{"compound": "Sr2ScNbO6", "space_group": "Fm-3m, cubic", "method": "r2SCAN", "density [g/cc]": 5.13, "ΔE vs. competing phases [meV atom⁻¹]": 21, "E_coh per atom [eV per atom]": 6.51}
{"compound": "ReN2", "space_group": "P21/c, monoclinic", "method": "r2SCAN", "total magnetic moment per atom [μ_B/atom]": 0.0}
{"compound": "KLi2AlF6", "space_group": "P63mc", "method": "a learned potential", "ΔE from this crystal to the lowest-energy alternative found by structure search (both optimized with a machine-learned interatomic potential) [meV atom⁻¹]": -26}
{"compound": "ScAuAl", "space_group": "Pnma", "system": "no spin", "method": "r2SCAN", "cell volume per atom [Å³ per atom]": 18}
{"compound": "Fe2As2O7", "space_group": "P1, triclinic", "method": "r2SCAN+U", "highest magnetic moment on any atom [μB]": 3.43, "magnetisation μ_0M [T]": 0.00, "E(lowest non-FM order) − E(FM) [meV per magnetic atom]": -7}
{"compound": "Ni2ScSbO6", "space_group": "R3, rhombohedral", "method": "r2SCAN+U", "density [g/cc]": 5.81, "ΔE vs. competing phases [meV atom⁻¹]": -3}
{"compound": "Er4InSb5", "space_group": "R-3m, rhombohedral", "method": "r2SCAN", "enthalpy of formation [eV per atom]": -1.0}
{"compound": "Ba2Y2Co4O11", "space_group": "P4/mmm, tetragonal", "method": "r2SCAN", "density [g/cc]": 6.33, "ΔE vs. competing phases [meV atom⁻¹]": 102, "E_coh per atom [eV per atom]": 5.56, "density of states at the Fermi energy [per eV per atom]": 0.11}
{"compound": "NiVS2", "space_group": "P2/c", "system": "double counting: fixed, kelvin: 600", "method": "PBEsol+DMFT at 600 K with a fixed double counting, paramagnetic", "E_g (DMFT, paramagnetic) [eV]": 0.0, "DMFT mass enhancement": 2.9, "Sommerfeld constant per formula unit calculated within DMFT [mJ/(mol K²)]": 34.7, "largest screened local moment along one axis from paramagnetic DMFT [μB]": 1.7, "largest single-axis instantaneous local moment from dynamical mean-field theory [μB]": 2.37}
{"compound": "GdNiZnGa2Al", "space_group": "Cmcm, orthorhombic", "method": "r2SCAN+rVV10", "cell volume per atom [Å³ per atom]": 17}
{"compound": "CsFeCrF6", "space_group": "Imma, orthorhombic", "method": "r2SCAN+U", "total magnetic moment per atom [μ_B/atom]": 0.0}
{"compound": "RbAg3O2", "space_group": "Cmme, orthorhombic", "method": "r2SCAN", "total magnetic moment per atom [μ_B/atom]": 0.0}